rev-vdW-DF2 predicts that the ScI3* + AlH2* → AlH2I* + ScI2* step on the (111) surface of Al3Sc with mixed Al/Sc termination has a Sc-I distance in the transition state (breaking bond) of 4.64 Å, a I-Al distance in the transition state (forming bond) of 2.54 Å, a magnitude of the transition state's imaginary frequency (rigid slab) of 43 cm-1, a net Bader charge on the adsorbate in the transition state of -0.35 e and a zero-point correction to the forward barrier of -0.01 eV.